Co6 Mn1 Sb1 in P-6m2, #187 was studied in r²SCAN, where its volumetric mass density equals 8.97 g cm⁻³, its formation energy ΔE_cp relative to the most competing phases equals 258 meV per atom, its cohesive energy E_c equals 4.09 eV per atom and its DOS(E_F) equals 0.73 per eV per atom. Within r²SCAN, tetragonal LiMnO2 is found to have a volumetric mass density of 4.25 g cm⁻³, a formation energy ΔE_cp relative to the most competing phases of 17 meV per atom and a cohesive energy E_c of 4.81 eV per atom. In the lab, LiMnO2 (orthorhombic, Pmmn) shows a density of 4.2 g/cm³. Within r²SCAN, As1 Li1 Mo3 S5 in Cmc21, #36 is found to have a volumetric mass density of 4.76 g cm⁻³, a formation energy ΔE_cp relative to the most competing phases of 19 meV per atom and a cohesive energy E_c of 4.53 eV per atom. Cr3 V1 in Fm-3m, #225 was studied in r²SCAN, where its volumetric mass density equals 6.70 g cm⁻³, its formation energy ΔE_cp relative to the most competing phases equals 37 meV per atom, its cohesive energy E_c equals 3.75 eV per atom and its DOS(E_F) equals 0.61 per eV per atom.